First-principles data

Q: What does PBEsol+DMFT give for a neutral antimony antisite on the cobalt site (Sb_Co) in inverse Heusler Mn₂CoSb (32-site supercell)?
A: The maximum long-time d-shell magnetic moment in the paramagnetic phase is 3.315 μ_B and the highest instantaneous on-site magnetic moment of the d electrons is 3.501 μ_B.

Task: estimate the PET-OMat-S (machine-learned potential) result for TaNbAu₄ in Cmmm, orthorhombic.
Answer: bulk modulus B0 181 GPa

Q: What does DFT (r2SCAN) give for the (010) surface plane of In₄GaP₄Sb in Imm2, orthorhombic (6.3 Å thick)?
A: The ionisation energy is 4.7 eV.

Q: What does DFT (PBEsol) give for a neutral phosphorus antisite on the arsenic site (P_As) (next to 1 Al and 3 Ga) in Ga₂AlP₂As in P3m1, trigonal (relative to the pure elements, supercell of 36 atoms)?
A: The formation energy is -0.3 eV.

Task: estimate the PBEsol+DMFT result for wolframite-type InVO4 in P2/c.
Answer: maximum long-time d-shell magnetic moment in the paramagnetic phase 0.019 μ_B and highest instantaneous on-site magnetic moment of the d electrons 1.454 μ_B

Q: What does LDA+U give for VMoF6 in R-3?
A: The max. atomic spin moment ms is 2.255 μ_B.

Task: estimate the r²SCAN+D3(BJ)-ATM result for a calcium atom occupying an yttrium lattice site (Ca_Y) in Mg₃Y₃PdGa₂ in P31m, trigonal (1 of 9 replaced).
Answer: energy of substitution 0.8 eV

Q: What does DFT (PBEsol) give for a neutral Cu vacancy in BaSr2Cu in R3m (28-atom cell)?
A: The density of states within about 0.4 eV of the Fermi energy is 1.083 states/eV per atom.